DFT results

According to HSE06 on r2SCAN geometries, the recoil ejection of HfCl from the surface of monoclinic HfO₂ (1̄11) slab, initially bare and then modified by exchanging O for 2 Cl (0.8 per nm²) (kick along the outward surface normal applied to HfCl as a unit, bridging ligands included, 5 Hf-O, 1 Hf-Cl and 1 Cl-Hf surface bonds, Hf 1.77 Å beneath the topmost atom, 1.31 nm² supercell, T = 0 K) (remark: not checked against measurements) has an unrelaxed removal energy of neutral HfCl (all atoms fixed) of 21.50 eV.